{"compound": "rhombohedral AuNi₂IO₆", "space_group": "R3, No. 146", "method": "GGA-PBEsol", "remark": "doubtful: the cells may be in different spin or electronic states, so their differences needn't come from the stated change", "volume [A^3/atom]": 11}
{"compound": "rhombohedral LiAuF₂", "space_group": "R-3m, No. 166", "method": "r²SCAN", "volume [A^3/atom]": 12}
{"compound": "cubic yttrium monobismuthide (YBi)", "space_group": "Pm-3m, No. 221", "method": "GGA-PBEsol", "mean density of states in a window of roughly ±0.2 eV centred on EF [states/eV per atom]": 1.099}
{"compound": "InAl5P2As4", "space_group": "P3m1", "system": "at 2 GPa", "method": "HSE06", "change in cell volume [%]": -2.428}
{"compound": "trigonal TiNi₂Si₆", "space_group": "P-3m1, No. 164", "method": "OFR2", "volume [A^3/atom]": 14}
{"compound": "tetragonal CoRu₂Ag", "space_group": "P4/mmm, No. 123", "system": "with the lattice vectors of CoRu₂Cu", "method": "GGA-PBEsol", "nearest-neighbor distance averaged over all atoms [Å]": 2.479, "Ag-site bond length averaged over the 12 nearest neighbours [Å]": 2.674}
{"compound": "rhombohedral RbAuF₆", "space_group": "R-3m, No. 166", "method": "PET-MAD-S 1.6 (machine-learned potential)", "volume [A^3/atom]": 16}
{"compound": "hexagonal SrHOCl", "space_group": "P6₃mc, No. 186", "system": "(11-20) biaxial strain, ε = +0.75%", "method": "MS-PBEl", "strain energy [meV/atom]": 0.228, "average in-plane stress (tensile positive) [GPa]": 0.417}